Computed values

| crystal | symmetry | case | method | remark | result |
|---|---|---|---|---|---|
| one excess H2O in molecular or dissociated (2 OH) form in a-InGaZnO (In/Ga/Zn = 2/1/1) | - | at a site beside a void where it rests at charge 0 as two hydroxyls, with O bonded to Ga at 1.99 Å, In at 2.17 Å, In at 2.49 Å, and O bonded to In at 2.04 Å, In at 2.15 Å | DFT (r2SCAN) | a learned potential made the glass; not checked against measurements, and a related check on crystals missed; one site in one model | relative energy of the two-OH form (intact molecule taken as zero) -0.62 eV |
| phosphosilicate glass (PSG) with P:Si = 1:8 (Si32P4O74 model) | - | one He atom | rev-vdW-DF2 on r2SCAN+rVV10 geometries | not checked against measurements; the glass is a bond-switching model | median permeation barrier over 5 cells (highest point on the lowest-barrier path through the glass, relative to the free gas) 0.26 eV; median diffusion barrier over 5 cells (highest point on the lowest-barrier path through the glass, relative to the lowest-energy site) 0.31 eV |
| missing O atom near the interface of amorphous Al2O3 with amorphous InGaZnO4 | - | d_int = 6.6 Å (in a-InGaZnO4, from interface #2) | DFT (r2SCAN) | one site in one model; one charge is only metastable; the glass itself may hold the carrier; includes a wider rearrangement of the stack; a lower structure may be missing; the same calculation in HSE06 missed its lab check | ε(+2/+1) − E_VBM, a-InGaZnO4 1.97 eV; ε(+2/0) − E_VBM, a-InGaZnO4 1.68 eV |
| non-crystalline In–Ga–Zn oxide with [In]:[Ga]:[Zn] = 1:1:2 | - | O atom (bonded to 1 In and 3 Ga at 1.82 to 2.50 Å), melt-quench model no. 4, without defects | LAK on r2SCAN geometries | such values missed their lab check; a learned potential made the glass | oxygen-17 quadrupolar coupling C_Q -3.18 MHz |
| diamond cubic Si | Fd-3m | C on Si's site next to interstitial H, net spin 0 μB at charge +1 and 1 μB at charge 0 | hybrid DFT (HSE06) | such energies were too low in their lab check | photon energy of vertical emission on electron capture at charge +1, if radiative 0.83 eV; vertical optical ionization energy, electron to the conduction band, initial charge state 0 1.01 eV; vertical photoluminescence energy for hole capture at charge 0 0.13 eV; vertical photoionisation energy for hole release from charge state +1 0.31 eV |
| isolated C atom on pristine W2N(001) (tetragonal, prototype β-Mo2N) | - | - | rev-vdW-DF2 | the surface is metastable, as it has a lower form | shortest adatom–W bond length at the saddle point of the hop with the lowest activation energy 1.94 Å; height above the topmost atom of the clean surface at the saddle point of the lowest-barrier hop 0.94 Å; Bader partial charge at the lowest-barrier hop's transition state -1.05 e; size of the adatom's Hirshfeld spin moment at the activated state of the easiest hop 0.00 μ_B |
| In(H3SiO4)2(H2O)4⁺ (aq) | - | octahedral, singlet, ligand bound by 2 O, protonated at O ×6; ligand, in any protonation state: silicate | B3LYP-D4/C-PCM with no outer waters | - | shortest In–O_lig distance 2.078 Å; longest bond length from In to the ligand's O 2.087 Å; shortest In–OH2 bond length 2.238 Å; maximum In–O distance to coordinated water 2.301 Å |
| C2H4 adsorbed on unsupported graphene | - | intact molecule, surface coverage 0.77 nm^-2 | RPBE-D3//r2SCAN+rVV10 | - | binding energy to the surface (negative if bound) -0.19 eV |